Crystal & Space group & System & lab value & Functional & Computed band gap [eV] \\
\hline
AlNi₂RbO₆ & P3̄1m & - & - & DFT-HSE06 & 3.3 \\
Al₂V₃TiC₂ & P3m1 & - & - & DFT-r2SCAN & 0.0 \\
ordered K₀.₇₅Li₂.₂₅Bi & Pm3̄m & - & - & DFT-HSE06 & 0.3 \\
GdBrCl & R3m & - & - & HSE06+D3 & 1.1 \\
PdHgF₆ & R3̄ & - & - & DFT-HSE06 & 3.6 \\
CuMnO₅P & C2/c & - & - & r²SCANh & 1.6 \\
V2B2As & Cmmm & - & - & DFT-PBE & 0.0 \\
Eu₂NaSbO₆ & R3 & - & - & DFT-r2SCAN & 0.2 \\
InTlSi₂Se₆ & P1 & start: r²SCAN & - & GW (G₀W₀@r²SCAN) & 3.6 \\
AuRbSe₂ & P4/mbm & - & - & HSEsol & 1.8 \\
Bi2GaAlO6 & Pm & - & - & DFT-HSE06 & 3.2 \\
pyrochlore Hf₂La₂O₇ & - & - & Hf2La2O7 (Fd-3m): band gap = 5.6 eV (film, photoconductivity) & r²SCANh & 5.7 \\